Calculated properties

Task: estimate the r2SCAN result for HgMgZn2Te4 in Pm.
Answer: shear modulus (Hill average) 18.47 GPa, Young's modulus (Hill average) 48.54 GPa, highest zone-centre vibration of the computed cell 260.7 cm⁻¹, energy of mixing from HgZn3Te4 and HgMg3Te4 in the Pmm2 structure 6.740 meV/atom, Poisson's ratio (Hill average) 0.314 and longitudinal speed of sound in a polycrystal 3.446 km/s

Q: What does PET-OMAD-S (machine-learned potential) give for Zr5Al in P-62m?
A: The shear modulus (Hill average) is 45.33 GPa, the Young's modulus (Hill average) is 117.4 GPa, the elastic constant C11 is 153.2 GPa, the elastic constant C12 is 59.32 GPa, the elastic constant C13 is 67.00 GPa and the elastic constant C33 is 166.0 GPa.

Q: What does PET-OMat-S (machine-learned potential) give for TiCoAgAl in P4mm?
A: The shear modulus (Hill average) is 53.61 GPa, the Young's modulus (Hill average) is 140.4 GPa, the elastic constant C11 is 172.3 GPa, the elastic constant C12 is 93.26 GPa, the elastic constant C13 is 99.91 GPa and the elastic constant C33 is 174.4 GPa.

Task: estimate the PET-OMat-S (machine-learned potential) result for Mg2NiGa3 in Cmcm.
Answer: shear modulus (Hill average) 23.79 GPa, Young's modulus (Hill average) 64.41 GPa, Poisson's ratio (Hill average) 0.354, longitudinal speed of sound in a polycrystal 4.445 km/s, transverse speed of sound in a polycrystal 2.114 km/s and elastic Debye temperature 278.4 K

Task: estimate the MACE-MPA-0 (machine-learned potential) result for ZrCoNiZn in F-43m.
Answer: shear modulus (Hill average) 39.74 GPa, Young's modulus (Hill average) 109.4 GPa, elastic constant C11 166.4 GPa, elastic constant C12 137.9 GPa, elastic constant C44 76.52 GPa and Poisson's ratio (Hill average) 0.376

Task: estimate the PET-OMat-S (machine-learned potential) result for MgAg2Zn in P4/mmm.
Answer: shear modulus (Hill average) 20.30 GPa, Young's modulus (Hill average) 55.58 GPa, elastic constant C11 104.6 GPa, elastic constant C12 41.80 GPa, elastic constant C13 68.39 GPa and elastic constant C33 71.29 GPa

Q: What does PET-OMat-S (machine-learned potential) give for Y2FeGa6 in Fm-3m?
A: The shear modulus (Hill average) is 30.14 GPa, the Young's modulus (Hill average) is 80.18 GPa, the elastic constant C11 is 165.5 GPa, the elastic constant C12 is 35.24 GPa, the elastic constant C44 is 16.95 GPa and the Poisson's ratio (Hill average) is 0.330.

Task: estimate the MACE-MPA-0 (machine-learned potential) result for Sr3LiIn2 in P2/m.
Answer: shear modulus (Hill average) 15.69 GPa, Young's modulus (Hill average) 38.29 GPa, Poisson's ratio (Hill average) 0.220, longitudinal speed of sound in a polycrystal 3.315 km/s, transverse speed of sound in a polycrystal 1.986 km/s and elastic Debye temperature 200.5 K

Task: estimate the MACE-MPA-0 (machine-learned potential) result for Cd2ZnSeSTe in Cm.
Answer: shear modulus (Hill average) 14.66 GPa, Young's modulus (Hill average) 39.32 GPa, highest zone-centre vibration of the computed cell 261.9 cm⁻¹, energy of mixing from Cd2ZnS2Te and Cd2ZnSe2Te in the P3m1 structure 0.005 meV/atom, Poisson's ratio (Hill average) 0.341 and longitudinal speed of sound in a polycrystal 3.456 km/s

Task: estimate the PET-OMat-S (machine-learned potential) result for LaTl2BiSe4 in P2/m.
Answer: shear modulus (Hill average) 17.53 GPa, Young's modulus (Hill average) 45.06 GPa, highest zone-centre vibration of the computed cell 147.8 cm⁻¹, Poisson's ratio (Hill average) 0.285, longitudinal speed of sound in a polycrystal 2.889 km/s and transverse speed of sound in a polycrystal 1.583 km/s

Task: estimate the SevenNet-l3i5 (machine-learned potential) result for SrPbTe2 in P-31m.
Answer: shear modulus (Hill average) 15.04 GPa, Young's modulus (Hill average) 38.53 GPa, energy of mixing from SrTe and PbTe in the P63/mmc structure 2.201 meV/atom, Poisson's ratio (Hill average) 0.281, longitudinal speed of sound in a polycrystal 2.839 km/s and transverse speed of sound in a polycrystal 1.567 km/s

Task: estimate the HSE06 result for HfTiZrNi4Si4 in Imm2.
Answer: shear modulus (Hill average) 119.5 GPa, Young's modulus (Hill average) 295.4 GPa, highest zone-centre vibration of the computed cell 440.5 cm⁻¹, energy of mixing from Hf2ZrNi4Si4 and Ti2ZrNi4Si4 in the Immm structure 5.233 meV/atom, Poisson's ratio (Hill average) 0.236 and longitudinal speed of sound in a polycrystal 6.825 km/s

Q: What does MACE-MPA-0 (machine-learned potential) give for LaIrAl3 in I4mm?
A: The shear modulus (Hill average) is 34.59 GPa, the Young's modulus (Hill average) is 91.15 GPa, the elastic constant C11 is 119.9 GPa, the elastic constant C12 is 45.10 GPa, the elastic constant C13 is 72.91 GPa and the elastic constant C33 is 147.0 GPa.

Task: estimate the MACE-MPA-0 (machine-learned potential) result for Pd2Ni3 in Pm.
Answer: shear modulus (Hill average) 60.68 GPa, Young's modulus (Hill average) 163.8 GPa, highest zone-centre vibration of the computed cell 244.8 cm⁻¹, Poisson's ratio (Hill average) 0.349, longitudinal speed of sound in a polycrystal 5.105 km/s and transverse speed of sound in a polycrystal 2.456 km/s

Task: estimate the SevenNet-0 (machine-learned potential) result for Ba4Zn2As2BiSb in Pm.
Answer: shear modulus (Hill average) 11.14 GPa, Young's modulus (Hill average) 29.44 GPa, highest zone-centre vibration of the computed cell 205.4 cm⁻¹, energy of mixing from Ba2ZnAsSb and Ba2ZnAsBi in the P21/m structure 1.149 meV/atom, Poisson's ratio (Hill average) 0.321 and longitudinal speed of sound in a polycrystal 2.846 km/s

Task: estimate the PBEsol result for Cu2ZrS3 in C2/m.
Answer: shear modulus (Hill average) 23.87 GPa, Young's modulus (Hill average) 63.33 GPa, Poisson's ratio (Hill average) 0.327, longitudinal speed of sound in a polycrystal 4.385 km/s and transverse speed of sound in a polycrystal 2.225 km/s